formula & symmetry & system & theory & remark & result \\
\hline
Cs2Zn3F8 & Cmmm & - & r2SCAN & - & E_form -2.7 eV atom⁻¹ \\
CsTe₂O₆ & R3̄m & - & HSE06 with spin-orbit coupling & - & offset of the lowest direct bandgap above the fundamental bandgap (HSE06 hybrid functional with spin–orbit interaction) 0.02 eV; HSE06 band gap reduction due to spin-orbit coupling 0.00 eV \\
NaLi2AsO4 & Pmn21 & - & HSE06 & - & cell volume per atom 12 Å3/atom \\
Ag₂MgMnO₄ & P2/c & temperature: 300 & Boltzmann equation in r²SCAN & without scattering by spins & average lattice thermal conductivity at room temperature from the Boltzmann transport equation with r2SCAN 20.30 W m-1 K-1; minimum over directions of the r2SCAN lattice thermal conductivity (LTC) at room temperature 13.54 W m-1 K-1; ratio of the largest to the smallest principal lattice thermal conductivity at room temperature calculated with r2SCAN 2.18 \\
AgCdSb & F4̄3m & (210) facet & r²SCAN+rVV10 & - & work function 4.5 eV \\
Ta₄C₂N & R3̄m & - & r2SCAN & - & E_form -0.8 eV atom⁻¹ \\
Be5Te3Se2 & I-4m2 & - & r²SCAN's bands fitted to HSE06's (with spin-orbit coupling) & - & HSE06+SOC band gap of the bands used 2.34 eV \\
Rb₂Ca₂Be₃F₁₂ & P2₁3 & - & r2SCAN & - & ε_elec from r2SCAN 1.90 \\
Cu₂SiSeS₂ & Imm2 & (100) facet & r2SCAN & - & surface energy per unit area 0.3 J/m^2 \\
CdI2-type YbI₂ & - & - & r2SCAN & - & E_form -1.8 eV atom⁻¹ \\
Zn2SnGeP4 & I-4 & - & HSE06 & - & calculated lowest direct bandgap 2.06 eV; calculated SOC-corrected band gap 1.87 eV \\
La₃Cu₂Ge₄ & P6̄2m & - & r²SCAN, from the optical spectrum & - & intraband plasma frequency 2.43 eV \\